With PET-OMat-S (machine-learned potential), we obtain for Fe5Co6Al in No. 71 a VRH shear modulus G of 85.70 GPa, a VRH-averaged elastic modulus E of 222.2 GPa, a VRH Poisson's ratio of 0.296, a longitudinal sound velocity v_l (polycrystalline) of 6.126 km/s, an isotropic aggregate V_S of 3.295 km/s and a θ_D from elastic constants of 484.3 K.
Calculations on Y5GeTe4 in No. 87 with PET-OMAD-S (machine-learned potential) yield a VRH shear modulus G of 28.13 GPa, a VRH-averaged elastic modulus E of 73.90 GPa, a single-crystal elastic constant C11 of 137.8 GPa, a single-crystal elastic constant C12 of 38.43 GPa, a single-crystal elastic constant C13 of 18.48 GPa and a single-crystal elastic constant C33 of 169.2 GPa.
With PET-OMat-S (machine-learned potential), we obtain for Zr3Se in No. 82 a VRH shear modulus G of 51.14 GPa, a VRH-averaged elastic modulus E of 132.5 GPa, a single-crystal elastic constant C11 of 171.8 GPa, a single-crystal elastic constant C12 of 82.29 GPa, a single-crystal elastic constant C13 of 68.99 GPa and a single-crystal elastic constant C33 of 187.3 GPa.
Calculations on Au2C3SeS2 in No. 2 with PET-OMAD-S (machine-learned potential) yield a VRH shear modulus G of 11.68 GPa, a VRH-averaged elastic modulus E of 29.95 GPa, a maximum zone-centre vibrational frequency of the computational cell of 1480 cm⁻¹, a VRH Poisson's ratio of 0.282, a longitudinal sound velocity v_l (polycrystalline) of 2.415 km/s and an isotropic aggregate V_S of 1.331 km/s.
With SevenNet-l3i5 (machine-learned potential), we obtain for Hf6AgSb2 in No. 189 a VRH shear modulus G of 26.17 GPa, a VRH-averaged elastic modulus E of 73.02 GPa, a single-crystal elastic constant C11 of 145.9 GPa, a single-crystal elastic constant C12 of 108.2 GPa, a single-crystal elastic constant C13 of 105.9 GPa and a single-crystal elastic constant C33 of 121.6 GPa.
With HSE06, we obtain for ordered BaAs2.5P0.5 in No. 8 a VRH shear modulus G of 22.01 GPa, a VRH-averaged elastic modulus E of 55.53 GPa, an energy of mixing ΔE_mix (reference states: BaP3 and BaAs3, both in space group C2/m) of 5.630 meV per atom, a VRH Poisson's ratio of 0.262, a longitudinal sound velocity v_l (polycrystalline) of 3.647 km/s and an isotropic aggregate V_S of 2.072 km/s.
Calculations on FeRh5Ga4 in P4/mmm with PET-OMat-S (machine-learned potential) yield a VRH shear modulus G of 64.52 GPa, a VRH-averaged elastic modulus E of 172.6 GPa, a single-crystal elastic constant C11 of 241.8 GPa, a single-crystal elastic constant C12 of 144.5 GPa, a single-crystal elastic constant C13 of 145.6 GPa and a single-crystal elastic constant C33 of 242.0 GPa.
Calculations on RbAuS2 in No. 127 with PET-MAD-S 1.6 (machine-learned potential) yield a VRH shear modulus G of 15.29 GPa, a VRH-averaged elastic modulus E of 39.05 GPa, a single-crystal elastic constant C11 of 41.42 GPa, a single-crystal elastic constant C12 of 14.45 GPa, a single-crystal elastic constant C13 of 13.18 GPa and a single-crystal elastic constant C33 of 124.8 GPa.
Calculations on Cd6Te3S2Se in No. 8 with Stillinger-Weber (force field) yield a VRH shear modulus G of 26.09 GPa, a VRH-averaged elastic modulus E of 66.44 GPa, a maximum zone-centre vibrational frequency of the computational cell of 353.6 cm⁻¹, an energy of mixing ΔE_mix (reference states: Cd6S5Se and Cd6Te5Se, both in space group Cm) of 21.66 meV per atom, a VRH Poisson's ratio of 0.273 and a longitudinal sound velocity v_l (polycrystalline) of 3.864 km/s.
Calculations on Ag3Au3O4 in No. 166 with MACE-MPA-0 (machine-learned potential) yield a VRH shear modulus G of 11.80 GPa, a VRH-averaged elastic modulus E of 32.57 GPa, a single-crystal elastic constant C11 of 75.53 GPa, a single-crystal elastic constant C12 of 48.59 GPa, a single-crystal elastic constant C13 of 27.72 GPa and a single-crystal elastic constant C33 of 58.96 GPa.
Calculations on Y6Au4AlGa in No. 139 with PET-MAD-S 1.6 (machine-learned potential) yield a VRH shear modulus G of 30.41 GPa, a VRH-averaged elastic modulus E of 80.49 GPa, a maximum zone-centre vibrational frequency of the computational cell of 249.4 cm⁻¹, an energy of mixing ΔE_mix (reference states: Y3Au2Al and Y3Au2Ga, both in space group P4/mmm) of -0.525 meV per atom, a VRH Poisson's ratio of 0.323 and a longitudinal sound velocity v_l (polycrystalline) of 3.710 km/s.
Calculations on LiSr2RuO6 in No. 87 with SevenNet-l3i5 (machine-learned potential) yield a VRH shear modulus G of 21.60 GPa, a VRH-averaged elastic modulus E of 60.41 GPa, a single-crystal elastic constant C11 of 150.7 GPa, a single-crystal elastic constant C12 of 56.63 GPa, a single-crystal elastic constant C13 of 90.27 GPa and a single-crystal elastic constant C33 of 115.4 GPa.
Calculations on MgZrN2 in R-3m with PBEsol yield a VRH shear modulus G of 131.5 GPa, a VRH-averaged elastic modulus E of 320.1 GPa, a single-crystal elastic constant C11 of 437.8 GPa, a single-crystal elastic constant C12 of 100.2 GPa, a single-crystal elastic constant C13 of 71.87 GPa and a single-crystal elastic constant C33 of 348.0 GPa.
With PBEsol, we obtain for Ga3Al5PAs7 in No. 6 a VRH shear modulus G of 41.62 GPa, a VRH-averaged elastic modulus E of 104.9 GPa, a VRH Poisson's ratio of 0.261 and a Vickers hardness predicted by an empirical model of 6.284 GPa.
With SevenNet-l3i5 (machine-learned potential), we obtain for Pd2CuIn4 in R-3m a VRH shear modulus G of 9.41 GPa, a VRH-averaged elastic modulus E of 26.96 GPa, a single-crystal elastic constant C11 of 73.43 GPa, a single-crystal elastic constant C12 of 63.28 GPa, a single-crystal elastic constant C13 of 58.86 GPa and a single-crystal elastic constant C33 of 100.5 GPa.
With rev-vdW-DF2, we obtain for Cs3K2LiBi2 in No. 166 a VRH shear modulus G of 6.18 GPa, a VRH-averaged elastic modulus E of 15.59 GPa, a single-crystal elastic constant C11 of 23.46 GPa, a single-crystal elastic constant C12 of 7.29 GPa, a single-crystal elastic constant C13 of 2.27 GPa and a single-crystal elastic constant C33 of 27.00 GPa.
With PBEsol, we obtain for Cs2MgSi in No. 63 a VRH shear modulus G of 5.78 GPa, a VRH-averaged elastic modulus E of 15.13 GPa, a VRH Poisson's ratio of 0.310, a longitudinal sound velocity v_l (polycrystalline) of 2.526 km/s, an isotropic aggregate V_S of 1.326 km/s and a θ_D from elastic constants of 128.9 K.
With MACE-MPA-0 (machine-learned potential), we obtain for Fe2PtNi6 in No. 12 a VRH shear modulus G of 94.48 GPa, a VRH-averaged elastic modulus E of 246.3 GPa, a VRH Poisson's ratio of 0.303, a longitudinal sound velocity v_l (polycrystalline) of 5.694 km/s, an isotropic aggregate V_S of 3.024 km/s and a θ_D from elastic constants of 442.3 K.
Calculations on CsAuS2 in No. 127 with HSE06 yield a VRH shear modulus G of 12.06 GPa, a VRH-averaged elastic modulus E of 30.92 GPa, a single-crystal elastic constant C11 of 30.52 GPa, a single-crystal elastic constant C12 of 13.08 GPa, a single-crystal elastic constant C13 of 9.45 GPa and a single-crystal elastic constant C33 of 115.3 GPa.
Calculations on ordered Hf0.25Zr0.75Cl2 in No. 8 with MACE-MPA-0+D3(BJ) (machine-learned potential) yield a VRH shear modulus G of 17.03 GPa, a VRH-averaged elastic modulus E of 44.17 GPa, a maximum zone-centre vibrational frequency of the computational cell of 303.3 cm⁻¹, an energy of mixing ΔE_mix (reference states: ZrCl2 and HfCl2, both in space group Fmm2) of -2.742 meV per atom and a VRH Poisson's ratio of 0.297.
With PET-OMat-S (machine-learned potential), we obtain for Cd2HgSTe2 in No. 119 a VRH shear modulus G of 14.16 GPa, a VRH-averaged elastic modulus E of 37.81 GPa, a VRH Poisson's ratio of 0.335, a longitudinal sound velocity v_l (polycrystalline) of 3.083 km/s, an isotropic aggregate V_S of 1.536 km/s and a θ_D from elastic constants of 160.2 K.
With PET-OMat-S (machine-learned potential), we obtain for ZrNbCGe in No. 164 a VRH shear modulus G of 109.1 GPa, a VRH-averaged elastic modulus E of 269.0 GPa, a single-crystal elastic constant C11 of 282.2 GPa, a single-crystal elastic constant C12 of 102.8 GPa, a single-crystal elastic constant C13 of 105.1 GPa and a single-crystal elastic constant C33 of 325.5 GPa.
Calculations on Ga2Al2PSb3 in No. 25 with PBEsol yield a VRH shear modulus G of 33.02 GPa, a VRH-averaged elastic modulus E of 83.39 GPa, a maximum zone-centre vibrational frequency of the computational cell of 404.0 cm⁻¹, a VRH Poisson's ratio of 0.263, a Vickers hardness predicted by an empirical model of 4.986 GPa and a longitudinal sound velocity v_l (polycrystalline) of 4.717 km/s.
Calculations on Sc2Mn2SiGe in No. 31 with MACE-MPA-0 (machine-learned potential) (remark: not the ground state) yield a VRH shear modulus G of 54.12 GPa, a VRH-averaged elastic modulus E of 134.8 GPa, a maximum zone-centre vibrational frequency of the computational cell of 323.0 cm⁻¹, an energy of mixing ΔE_mix (reference states: ScMnSi and ScMnGe, both in space group Pnma) of 1.239 meV per atom, a VRH Poisson's ratio of 0.245 and a longitudinal sound velocity v_l (polycrystalline) of 5.602 km/s.